With PET-OMAD-S (machine-learned potential), we obtain for Pb replacing In in tetragonal La₂InGe₂ (space group P4/mbm, No. 127) (1-in-6 replacement) a substitutional energy of 0.2 eV.
With GGA-PBEsol, we obtain for the (111) surface of vacancy-ordered double perovskite K2TiCl6 (space group Fm-3m) (22.5 Å film) an E_surf of 0.1 J/m2.
With HSE, we obtain for hexagonal GdPtP (11-20) (space group P-6m2, No. 187) (10.3 Å thick) a DOS near EF (about ±0.2 eV) of 0.198 states/eV per atom, a spin polarisation in the vicinity of the Fermi level of 11.27 % and a largest atomic spin magnetic moment of 7.125 μB.
With r2SCAN+rVV10, we obtain for monoclinic Mg₄Pd₅Au₄ (space group C2/m, No. 12) a DOS near EF (about ±0.4 eV) of 0.331 states/eV per atom.